Computed values

formula	symmetry	system	method	remark	result
Mo3 Pt5	No. 65	-	hybrid DFT (HSE06)	-	electronic density of states near the Fermi level (within about 0.4 eV) 0.783 states/eV per atom
La4 Pd4 Sn3 Zn1	No. 6	-	r²SCAN+SOC	-	electronic density of states near the Fermi level (within about 0.4 eV) 0.562 states/eV per atom
PtNiCu2	I4/mmm	neutral Ni-on-Cu antisite, 32-atom cell	HISS	doubtful: the cells may be in different spin or electronic states, so their differences needn't come from the stated change	electronic density of states near the Fermi level (within about 0.4 eV) 0.231 states/eV per atom
ordered Ir3In0.5Al0.5	No. 123	point defect V_In[0], 32-atom supercell	DFT (r2SCAN)	-	electronic density of states near the Fermi level (within about 0.4 eV) 0.930 states/eV per atom
Fe2 Mn1 Ni1	No. 187	-	DFT-PBEsol	doubtful	electronic density of states near the Fermi level (within about 0.4 eV) 1.257 states/eV per atom; spin polarisation near the Fermi level -13.28 %; highest spin moment of any atom 0.883 Bohr magnetons
Ba4In2O	P21/m	B substituting for O, 1 in 4	hybrid DFT (HSE06)	-	electronic density of states near the Fermi level (within about 0.4 eV) 0.606 states/eV per atom
Au2 In4 Pd1	No. 2	-	DFT-PBEsol	-	electronic density of states near the Fermi level (within about 0.4 eV) 0.333 states/eV per atom
Np	No. 129	-	DFT-PBEsol	-	electronic density of states near the Fermi level (within about 0.4 eV) 2.492 states/eV per atom
Ag1 Al4 Ti3	No. 10	point defect V_Ag[0], 32-atom supercell	DFT (LDA)	-	electronic density of states near the Fermi level (within about 0.4 eV) 0.769 states/eV per atom
C2 Ga1 Nb4 P1	No. 187	point defect V_P[0], 32-atom supercell	DFT (r2SCAN)	-	electronic density of states near the Fermi level (within about 0.4 eV) 0.408 states/eV per atom
Co1 Ta1	No. 11	-	vdW-DF2	-	electronic density of states near the Fermi level (within about 0.4 eV) 0.712 states/eV per atom
Ag3 Sn1	No. 221	point defect Li_Ag, 1 in every 24 substituted	hybrid DFT (HSE06)	doubtful	electronic density of states near the Fermi level (within about 0.4 eV) 0.251 states/eV per atom
Ir4 Nb3 Zn1	No. 123	-	SG4	-	electronic density of states near the Fermi level (within about 0.4 eV) 0.791 states/eV per atom
Hf1 N4 Ti2 V1	No. 99	-	r²SCAN+D3(BJ)-ATM	-	electronic density of states near the Fermi level (within about 0.4 eV) 0.526 states/eV per atom
Ru1 Sn3 Sr1	No. 107	point defect Pb_Sn (6-fold site), 1 in every 15 substituted	MS-PBEl	doubtful: the cells may differ in a second way, such as a distortion that only some of them made, so their differences needn't come from the stated change	electronic density of states near the Fermi level (within about 0.4 eV) 0.597 states/eV per atom
C8 Nb3 Ta1 Ti4	No. 12	-	HSE12s	-	electronic density of states near the Fermi level (within about 0.4 eV) 0.254 states/eV per atom
Ca1 Pd1 Sn1	No. 157	point defect Cu_Pd (next to 6 Ca and 3 Sn), 1 in every 9 substituted	SOGGA	-	electronic density of states near the Fermi level (within about 0.4 eV) 0.514 states/eV per atom
In1 Pb3 Zr5	No. 193	point defect Mo_Zr (7-fold site), 1 in every 20 substituted	r²SCAN+SOC	-	electronic density of states near the Fermi level (within about 0.4 eV) 0.612 states/eV per atom
Hf2 N2 Ti1	No. 12	-	DFT (r2SCAN)	-	electronic density of states near the Fermi level (within about 0.4 eV) 0.406 states/eV per atom; Voigt–Reuss–Hill shear modulus 132.7 GPa; modulus of elasticity (Hill average) 330.9 GPa; isotropic Poisson ratio (VRH) 0.247; longitudinal sound velocity v_l (polycrystalline) 5.982 km s⁻¹; speed of sound (shear waves, polycrystal) 3.467 km s⁻¹
Hf2 N4 Nb1 Ti1	No. 119	point defect V_N[0] (next to 3 Hf, 1 Nb and 2 Ti), 32-atom supercell	DFT-PBEsol	-	electronic density of states near the Fermi level (within about 0.4 eV) 0.408 states/eV per atom
Cs1 Cu4 S3	No. 123	point defect Co_Cu, 1 in every 16 substituted	DFT (r2SCAN)	-	electronic density of states near the Fermi level (within about 0.4 eV) 0.491 states/eV per atom; spin polarisation near the Fermi level 4.15 %; total magnetic moment per cell 2.177 Bohr magnetons; highest spin moment of any atom 2.155 Bohr magnetons
Zr2Ru3In	P4/mmm	Au substituting for Ru (next to 6 Ru and 8 Zr), 1 in 12	DFT-PBEsol	-	electronic density of states near the Fermi level (within about 0.4 eV) 0.359 states/eV per atom
LaMn6Sn4Ge2	P6/mmm	-	DFT (r2SCAN)	-	electronic density of states near the Fermi level (within about 0.4 eV) 0.644 states/eV per atom; spin polarisation near the Fermi level -39.12 %; highest spin moment of any atom 3.872 Bohr magnetons
Al4 Ir2 La1 Pd1	No. 166	point defect Cd_Al (13-fold site), 1 in every 16 substituted	DFT (r2SCAN)	-	electronic density of states near the Fermi level (within about 0.4 eV) 0.376 states/eV per atom
Cu10 Sc1 Zr1	No. 47	point defect V_Cu[0] (site 4 of 5), 24-atom supercell	hybrid DFT (HSE06)	-	electronic density of states near the Fermi level (within about 0.4 eV) 0.501 states/eV per atom
Bi3 Si1 Te4 Y8	No. 166	point defect Y_Te[0] (site 1 of 2), 32-atom supercell	DFT-PBEsol	-	electronic density of states near the Fermi level (within about 0.4 eV) 0.465 states/eV per atom
As1 C2 Sn1 Ta4	No. 187	point defect W_Ta (site 1 of 2), 1 in every 16 substituted	HSE12s	-	electronic density of states near the Fermi level (within about 0.4 eV) 0.334 states/eV per atom
Au1 Ca1 Si3 Sr1	No. 69	-	r²SCAN+SOC	-	electronic density of states near the Fermi level (within about 0.4 eV) 0.195 states/eV per atom
Cr1 Ni4 Zr1	No. 216	point defect Ni_Cr[0], 24-atom supercell	DFT (r2SCAN)	not the ground state	electronic density of states near the Fermi level (within about 0.4 eV) 0.861 states/eV per atom; spin polarisation near the Fermi level -13.13 %; total magnetic moment per cell 17.03 Bohr magnetons; highest spin moment of any atom 3.645 Bohr magnetons
B1 Hf1 Ir6 Zr1	No. 216	-	DFT (r2SCAN)	-	electronic density of states near the Fermi level (within about 0.4 eV) 0.359 states/eV per atom; formation energy referenced to the Fm-3m phases of Zr2Ir6B and Hf2Ir6B 0.692 meV/atom
Al5 Sn1 Sr5	No. 187	-	DFT (LDA)	doubtful	electronic density of states near the Fermi level (within about 0.4 eV) 0.430 states/eV per atom
Nb1 O6 Pb2 Ti1	No. 225	point defect Bi_Pb, 1 in every 8 substituted	DFT (r2SCAN)	-	electronic density of states near the Fermi level (within about 0.4 eV) 0.350 states/eV per atom